First-principles data

[RPBE on rescaled r2SCAN geometries] Cu (Fm-3m, no. 225), cleavage along a (111) plane doped with Cr at Cu sites, chromium sheet concentration 4.52/nm², equivalent to 1 in every 4 primitive planar cells, neutral supercell, split at an interlayer distance of 2.06 Å (remark: not checked against measurements): rigid ΔW_sep per Cr atom (doped minus pure crystal) = 0.12 eV, maximum traction under rigid separation (estimated at the r2SCAN peak-traction opening) = 17.6 GPa, relative change in peak traction compared with the pure crystal, estimated at the r2SCAN peak opening = 1.8 %